Computed values

At the r²SCAN+rVV10 with HSE06 band edges level, the Au(111)/bixbyite-structured Sc$_{2}$O$_{3}$(110) interface shows an n-type Schottky barrier of 3.22 eV.

At the r²SCAN+rVV10 with HSE06 band edges level, the In(101)/scheelite-structured BaWO$_{4}$(001) interface shows an n-type Schottky barrier of 1.86 eV.

At the r²SCAN+rVV10 with HSE06 band edges level, a delafossite PtCoO$_{2}$(0001)/rhombohedral Al$_{2}$O$_{3}$(0001) Schottky contact (remark: this method failed a lab check: a barrier's change between two metals on one substrate) shows an n-type Schottky barrier of 3.27 eV and a p-type Schottky barrier of 4.92 eV.

According to r²SCAN+rVV10 with HSE06 band edges, an orthorhombic Ni$_{3}$B(010)/rhombohedral Ba$_{3}$Nb$_{2}$O$_{8}$(0001) Schottky contact (remark: this method failed a lab check: a barrier's change between two metals on one substrate) has an n-type Schottky barrier of 1.73 eV and a p-type Schottky barrier of 4.46 eV.

At the r²SCAN+rVV10 with HSE06 band edges level, an orthorhombic NiGe(001)/hexagonal BN(0001) Schottky contact (remark: this method failed a lab check: a barrier's change between two metals on one substrate) shows an n-type Schottky barrier of 2.83 eV and a p-type Schottky barrier of 2.69 eV.

At the r²SCAN+rVV10 with HSE06 band edges level, a cubic TiC(100)/orthorhombic LaOS(201) Schottky contact (remark: this method failed a lab check: a barrier's change between two metals on one substrate) shows an n-type Schottky barrier of 2.28 eV and a p-type Schottky barrier of 0.230 eV.

According to r²SCAN+rVV10 with HSE06 band edges, C2/m Ni3Sn4(100) on Pnma BaH2(001), fit 4 (remark: this method failed a lab check: a barrier's change between two metals on one substrate) has an n-type Schottky barrier of 1.43 eV and a p-type Schottky barrier of 2.45 eV.

According to r²SCAN+rVV10 with HSE06 band edges, a trigonal IrGe$_{4}$(10$\bar{1}$1)/orthorhombic Ba$_{3}$P$_{4}$(100) Schottky contact (remark: this method failed a lab check: a barrier's change between two metals on one substrate) has an n-type Schottky barrier of 0.562 eV and a p-type Schottky barrier of 0.508 eV.

At the r²SCAN+rVV10 with HSE06 band edges level, a cubic MgAg(100)/X$_{1}$-La$_{2}$SiO$_{5}$(100) Schottky contact (remark: this method failed a lab check: a barrier's change between two metals on one substrate) shows an n-type Schottky barrier of 1.43 eV and a p-type Schottky barrier of 4.81 eV.

At the r²SCAN+rVV10 with HSE06 band edges level, P42/mnm RuO2(100) on F-43m ScNiSb(110) (remark: this method failed a lab check: a barrier's change between two metals on one substrate) shows an n-type Schottky barrier of 0.376 eV and a p-type Schottky barrier of -0.0153 eV.

According to r²SCAN+rVV10 with HSE06 band edges, a trigonal Ta$_{2}$C(0001)/cubic InSb(111)A Schottky contact (remark: this method failed a lab check: a barrier's change between two metals on one substrate) has an n-type Schottky barrier of 0.222 eV and a p-type Schottky barrier of -0.133 eV.

According to r²SCAN+rVV10 with HSE06 band edges, a cubic Ca(100)/rocksaline MgMoN$_{2}$(10$\bar{1}$0) Schottky contact, fit 2 (remark: this method failed a lab check: a barrier's change between two metals on one substrate) has an n-type Schottky barrier of 1.19 eV and a p-type Schottky barrier of 0.0849 eV.